formula, symmetry, case, method, remark, result
gas-phase reaction Mo(O)HBr2 → MoOBr + HBr, -, -, CCSD(T)//PBE0-D3(BJ), not checked against measurements, ΔH_rxn at 298 K 251.6 kJ mol⁻¹
CaF2(111), -, "reaction Ca* + F* + HCl(g) → CaCl* + HF(g) at a top Ca atom (originally bonded to 7 F), 1.52 nm² cell", rev-vdW-DF2//r2SCAN+rVV10, not checked against measurements, ΔE_uptake of the ligand -0.11 eV
gas-phase dissociative electron attachment e⁻ + InCl2(OEt) → InCl(OEt)⁻ + Cl, -, -, r2SCAN-D4//ωB97X-D3(BJ), not checked against measurements, thermochemical threshold at 0 K 0.78 eV
4H-SiC, P63mc, "C on Si's site next to Cl on C's site, 4H polytype, charge +1, Cs symmetry, atom: the defect's C, with 3 C as neighbours", r2SCAN, -, on-site force constant along the stiffest axis (all other atoms fixed) 24.0 eV/Å²; intermediate principal value of the onsite force-constant tensor Φii (all other atoms clamped) 23.6 eV/Å²; on-site force constant along the softest direction (all other atoms fixed) 11.4 eV/Å²
cubic rhodium aluminide (RhAl), #221, Ni incorporated on the Rh sublattice (Ni_{Rh}), RPBE + defect scattering theory, not checked against measurements, dilute-limit defect resistivity per at.% 5.06 μΩ cm per at.%
gas-phase reaction e + AlCl → Cl⁺ + Al + 2e, -, -, ωB97M-V//ωB97X-D3(BJ), not checked against measurements, thermochemical threshold at 0 K 18.29 eV
4-layer stack of BN in Ab Ca Bc Cb stacking, -, "registry given bottom first, anions in caps", LDA, not checked against measurements, calculated band-gap energy 4.04 eV
amorphous HfO2 with 6.7×10¹⁴ OH/cm², -, "1,2-ethanedithiol adsorbed, supercell area of 1.19 nm²", r2SCAN+rVV10, one patch of a glass that a learned potential made, nearest-neighbor distance from the molecule's S to surface Hf 2.93 Å; nearest-neighbor distance from the molecule's S to surface H 2.33 Å; nearest-neighbor distance from the molecule's H to surface O 2.00 Å; sum of the Bader net atomic charges over the adsorbed molecule 0.05 e
single Ir atom adsorbed on the Cu(111) surface at a biaxial tensile strain of 3%, -, -, PBEsol, not checked against measurements; functionals disagree on its spin, Ea for hopping along the fast-diffusion direction 0.090 eV
the reaction N2H4* → 2 NH2* on Mo(111), -, -, harmonic transition-state theory on r2SCAN+rVV10//rev-vdW-DF2, the same calculation in rev-vdW-DF2 missed its lab check on barriers, "log10 of the forward rate constant in s⁻¹ at 200 °C 10.4; log10 of the forward rate constant in s⁻¹ at 300 °C 11.0; log10 of the forward rate constant in s⁻¹ at 400 °C 11.3; log10 kb (s⁻¹ per site, unit coverages) at 300 °C -17.5; log10 of the reaction probability per gas-surface collision at 300 °C 0.0"
the aqueous oxidation of the Si-Ge bond of Si(GeH3)2(OH)-GeH3 (a cluster model of SiGe) by H2O2, -, "3 further explicit waters, etchant at 1 mol/L, multistep oxidation", PBE0-D3(BJ)/SMD//B3LYP-D4, this method missed its lab check; the change with temperature is unreliable; ωB97M-V's barriers for Ge and SiGe are far above those from measured etch rates, log10 of the Eyring rate constant per bond (s⁻¹) at 80 °C and 1 M etchant -0.6
gas-phase silylation Pt(CH3)2(cod) + Si2H6 → Pt(SiH3)(CH3)(cod) + SiH3CH3, -, "cod: 1,5-cyclooctadiene", PBE0-D3(BJ)//ωB97X-D3(BJ), not checked against measurements, ΔrH(298 K) -86.4 kJ mol⁻¹
clean W(110) surface, -, "surface W atom (bonded to 10 W, and to 2 C and Ru of the adsorbate; level with the adsorbate-free surface's top heavy atom) beside reacted tricarbonyl(2,3-dimethylbutadiene)ruthenium (split into C8H10O2Ru (on W) and CO (on W)), adsorbed at an areal density of 0.88/nm²", RPBE ΔSCF on r2SCAN+rVV10 geometries, "its lab check passed, but had no case like this; other products may be lower", binding energy Eb of the tungsten 4f7/2 level with respect to the Fermi energy after calibration to one experimental line 31.21 eV; W 4f7/2 chemical shift referenced to the substrate's own W 4f7/2 line -0.18 eV
C outdiffusion at θ-CuAl2(001) (Al termination), -, "1.4 C nm⁻², initial state: lowest-energy site 2.15–4.3 Å deep, final state: lowest-energy site ≤ 2.15 Å deep", r2SCAN+rVV10 + harmonic transition-state theory on rescaled rev-vdW-DF2 geometries and vibrations, not checked against measurements, log10 of the rate coefficient in 1/s at 200 °C 6.0; log10 of the rate coefficient in 1/s at 300 °C 7.2; log10 of the rate coefficient in 1/s at 400 °C 8.1
gas-phase reaction V(OiPr)4 → VH(OiPr)3 + Me2CO, -, -, ωB97M(2)//PBE0-D3(BJ), not checked against measurements; the saddle lies below the separated products, "ΔH‡ (298 K), one step 182.1 kJ mol⁻¹"
clean TiN(100) slab, -, "N atom (bonded to 2 C and Ta; N-C 1.44 Å, N-Ta 2.06 Å) of intact adsorbed Ta(NMe2)5, adsorbed at an areal density of 0.86/nm²", PBEsol ΔSCF on r2SCAN+rVV10 geometries, "not checked against measurements; the hole is probably overscreened in this small cell; a charge-transfer final state, so the main line may lie higher", "core-level N 1s binding-energy shift (relative to N bonded to 2 C and Ta in gaseous Ta(NMe2)5, 1.45, 1.45 and 1.98 Å from its heavy neighbours, after adding the adsorbate-free surface's work function) -2.06 eV"